Computed values

- C2H8ClN5O [P-1], -3% uniaxial strain along [001]: rVV10 calculated minimum direct band gap 4.311 eV
- HfSnPt2Se8 [P2/m], +0.75% biaxial strain in the (001) plane: HSE06 calculated minimum direct band gap 1.284 eV
- AsBCl$_{5}$GeH$_{3}$Si [P2$_{1}$/m, no. 11], pressure: 1 GPa: r²SCAN+D3(BJ) calculated minimum direct band gap 3.000 eV
- α-SnSe [Pnma]: HSEsol calculated minimum direct band gap 1.040 eV [measured: smallest direct gap 1.2 eV (orthorhombic, 300 K)]
- SbAuF6 [R-3], on the lattice of RuAuF6: HSE06 calculated minimum direct band gap 1.929 eV
- S$_{3}$Se$_{3}$SnZr$_{2}$ [P3m1, no. 156]: HSE12s calculated minimum direct band gap 1.763 eV
- C15H15N3O2 [P-1], at 3 GPa: rVV10 calculated minimum direct band gap 1.273 eV
- C$_{6}$H$_{8}$N$_{2}$O$_{2}$ [P2$_{1}$/c, no. 14]: DD-RSH-CAM calculated minimum direct band gap 4.882 eV
- Cd$_{2}$S$_{5}$TeZn$_{4}$ [P3, no. 143], (0001)-plane biaxial strain: -4.5%, cell clamped out of plane: HSE06 calculated minimum direct band gap 2.833 eV
- Mg$_{3}$S$_{2}$Se [R3m, no. 160]: TASK calculated minimum direct band gap 5.236 eV
- IrO$_{6}$Sc$_{3}$ [R$\bar{3}$, no. 148], (0001) plane strained biaxially by -1%: HSE06 calculated minimum direct band gap 3.881 eV
- CLaN$_{2}$O$_{2}$Y [P3m1, no. 156]: DD-r²SCANH calculated minimum direct band gap 5.943 eV
- Na$_{2}$O [Pnma, no. 62]: HSE06 calculated minimum direct band gap 3.372 eV
- Hf2Sn3S4Se6 [P3m1], +1.5% biaxial strain in the (0001) plane: HSE06+D3(BJ) calculated minimum direct band gap 1.826 eV
- Ag$_{2}$CdSSe$_{3}$Si [Cm, no. 8]: PBEsol+SOC calculated minimum direct band gap 0.462 eV
- cubic CdS [F$\bar{4}$3m, no. 216], under uniaxial strain of +1% in the [110] direction: PBE0 calculated minimum direct band gap 2.597 eV [measured: unstrained CdS (zincblende, F-43m): band gap 2.4 eV (300 K, direct)]
- GaO$_{3}$Sc [R$\bar{3}$c, no. 167]: HSE06 calculated minimum direct band gap 5.582 eV
- CuO$_{4}$Re [I4$_{1}$cd, no. 110]: HSE06 calculated minimum direct band gap 2.995 eV, G$_{VRH}$ 10.68 GPa, E$_{VRH}$ 29.08 GPa, single-crystal elastic constant C11 49.28 GPa, single-crystal elastic constant C12 18.29 GPa, single-crystal elastic constant C13 32.99 GPa
- O$_{8}$P$_{2}$SrZr [P$\bar{3}$m1, no. 164]: BEEF-vdW calculated minimum direct band gap 3.883 eV
- ordered RuAs$_{1.5}$P$_{0.5}$ [Pm, no. 6]: LDA calculated minimum direct band gap 0.809 eV
- FeLiNbSn [F$\bar{4}$3m, no. 216]: PBEsol calculated minimum direct band gap 1.315 eV
- C16H16N2Te4 [P-1]: r²SCAN+D3(BJ)+SOC calculated minimum direct band gap 0.829 eV
- Al6Se5S [P3m1], at 1 GPa: revPBE0 calculated minimum direct band gap 3.901 eV
- RbS$_{2}$Sc [P6$_{3}$/mmc, no. 194]: DD-PBE0 calculated minimum direct band gap 4.047 eV